{"formula": "La3Cu3Zn intermetallic", "sg": "#63", "xc": "r²SCAN", "colour CIELAB (L*)": 85, "colour CIELAB (a*)": -3, "colour CIELAB (b*)": 8, "colour CIELAB (C*)": 9}
{"formula": "lutetium aluminum carbide (LuAl3C3)", "sg": "#194", "xc": "r²SCAN", "bulk modulus [GPa]": 173}
{"formula": "Cu5Ga2Al intermetallic", "sg": "#139", "xc": "r²SCAN", "formation energy [eV/atom]": -0.1}
{"formula": "C16H12F2N2O", "sg": "P-1", "xc": "r2SCAN+rVV10", "energy above hull [meV/atom]": 294, "cohesive energy [eV/atom]": 5.19, "density [g/cm³]": 1.53}
{"formula": "Ca2Ag4InAl3 intermetallic", "sg": "#115", "xc": "r²SCAN", "resistivity times mean free path along worst axis [×10⁻¹⁶ Ω m²]": 24.0}
{"formula": "niobium cobalt aluminum carbide (Nb3CoAl2C)", "sg": "#227", "xc": "r²SCAN", "mean Bader basin volume (Nb) [Å³]": 14.7, "mean Bader basin volume (Co) [Å³]": 22.4, "mean Bader basin volume (Al) [Å³]": 9.9, "mean Bader basin volume (C) [Å³]": 11.3}
{"formula": "AgSn2 intermetallic", "sg": "#139", "xc": "r²SCAN", "interband ε2 (3 eV)": 8.1, "interband ε2 (5 eV)": 2.9}
{"formula": "SrAu2Ge2", "sg": "P4/nmm", "xc": "r²SCAN", "interband ε2 (3 eV)": 9.4, "interband ε2 (5 eV)": 7.1}
{"formula": "Sc6C2Se3S", "sg": "#12", "xc": "r²SCAN", "states at the Fermi level [per eV per atom]": 0.34}
{"formula": "cesium lead scandium fluoride (CsPbScF6)", "sg": "#149", "xc": "r²SCAN", "electron mass (in the ab plane) [m_e]": 3.3, "electron mass (along c) [m_e]": 0.87}
{"formula": "YNH15B3", "sg": "#36", "xc": "r2SCAN+rVV10 shifted to the HSE06 gap", "onset of direct absorption at 1 per μm [eV]": 6.21, "theoretical onset above band gap [eV]": 0.27, "onset of direct absorption at 10 per μm [eV]": 6.73, "direct absorption at 589 nm [per μm]": 0.00, "efficiency of an ideal solar cell 0.5 μm thick by direct absorption [%]": 0.0}
{"formula": "zinc cobalt iridium oxide (ZnCoIrO6)", "sg": "#163", "case": "193Ir Mössbauer parameters", "xc": "r²SCAN", "isomer shift against Ir metal (Ir) [mm/s]": 1.02}